* Sr2Pd3ZnSi4 (P-4m2): PET-OMat-S (machine-learned potential) incompressibility 87 GPa
* ordered Si₃.₅Ge₁.₅C₂ (P1), Va_{Si}⁰ (site 2 of 7), 28-atom supercell, elemental reference states: DFT (r2SCAN) E_form 1.17 eV
* TiMo₃Ga₂C₂(11-20) surface (P3m1), thickness t = 6.1 Å: DFT (r2SCAN) mean nearest-neighbor separation 2.191 Å, height difference between the highest and lowest nuclei in the film 4.779 Å, minimum nearest-neighbour distance 1.983 Å
* FrRhF₆ (R-3), S_{F}, substituted fraction x = 1/18: DFT (r2SCAN) theoretical width of the largest electronic gap close to EF 1.015 eV, theoretical occupied-unoccupied gap 0.278 eV
* TiNbCN(110) surface (C2/m), thickness t = 7.8 Å: r²SCAN+rVV10 electron work function 3.20 eV
* ZrSnS₄ (P2₁/m): HSE06+D3 avg. interlayer spacing 6.071 Å
* Zr2MoCu, (110) film, about 7 Å thick, with Au for the outermost Cu: DFT (r2SCAN) electron work function 4.28 eV
* ordered In₀.₆Al₀.₄P₀.₂Sb₀.₈ (R3m), As_{Sb} (site 2 of 4), substituted fraction x = 1/16: MACE-MPA-0 (machine-learned potential) energy of substitution -0.35 eV
* Ti5MnPt6 (Immm): BEEF-vdW net magnetic moment μ 0.19 μ_B/atom
* Ba2MgB2O6 (R-3m), zinc-on-boron substitution, on 1 of 8 sublattice sites: r²SCAN+D3(BJ)-ATM total magnetic moment per cell 1 μB, highest spin moment of any atom 0.202 μB
* MgCd₂Se₃ (P1), Bi_{Se} (site 1 of 6), substituted fraction x = 1/12: DD-RSH-CAM theoretical occupied-unoccupied gap 0.000 eV, highest spin moment of any atom 0.363 μB
* Zr4TeSe3 (Pmm2): mBEEF (remark: doubtful: the cell and its end members may not have kept one structure) excess enthalpy over a mechanical mixture of Pnma ZrTe and Pnma ZrSe 34.94 meV atom⁻¹